r2SCAN meta-GGA predicts that YZr3 (Cmcm) has a volume-normalized absorption cross section of a small nanosphere in water (400–700 nm) of 13 μm²/μm³ and a volume-normalized absorption cross section of a small nanosphere in water (700–1350 nm) of 4.2 μm²/μm³. r2SCAN meta-GGA predicts that Mg5Pt4Ag (P4/mmm) has a volume-normalized absorption cross section of a small nanosphere in water (400–700 nm) of 20 μm²/μm³ and a volume-normalized absorption cross section of a small nanosphere in water (700–1350 nm) of 3.8 μm²/μm³. r2SCAN meta-GGA predicts that SrPdAs2 (Cmcm) has a volume-normalized absorption cross section of a small nanosphere in water (400–700 nm) of 26 μm²/μm³ and a volume-normalized absorption cross section of a small nanosphere in water (700–1350 nm) of 7.0 μm²/μm³. r2SCAN meta-GGA predicts that 3R-CaGe2 (R-3m) has a volume-normalized absorption cross section of a small nanosphere in water (400–700 nm) of 7.0 μm²/μm³ and a volume-normalized absorption cross section of a small nanosphere in water (700–1350 nm) of 1.4 μm²/μm³. r2SCAN meta-GGA predicts that DyCoSi2 (Cmcm) has a volume-normalized absorption cross section of a small nanosphere in water (400–700 nm) of 16 μm²/μm³ and a volume-normalized absorption cross section of a small nanosphere in water (700–1350 nm) of 8.0 μm²/μm³. r2SCAN meta-GGA predicts that PtAu2Sn2Sb2 (C2/m) has a volume-normalized absorption cross section of a small nanosphere in water (400–700 nm) of 12 μm²/μm³ and a volume-normalized absorption cross section of a small nanosphere in water (700–1350 nm) of 3.7 μm²/μm³. r2SCAN meta-GGA gives Mg5RhAu2In2 (P4/mbm) a volume-normalized absorption cross section of a small nanosphere in water (400–700 nm) of 14 μm²/μm³ and a volume-normalized absorption cross section of a small nanosphere in water (700–1350 nm) of 2.5 μm²/μm³. r2SCAN meta-GGA predicts that NiPdSn (P21/m) has a volume-normalized absorption cross section of a small nanosphere in water (400–700 nm) of 19 μm²/μm³ and a volume-normalized absorption cross section of a small nanosphere in water (700–1350 nm) of 4.4 μm²/μm³.